Simulation summary

CSi3 in No. 160, point defect P_Si (next to 1 C), 1 in every 21 substituted by PBE -> energy of substitution -0.2 eV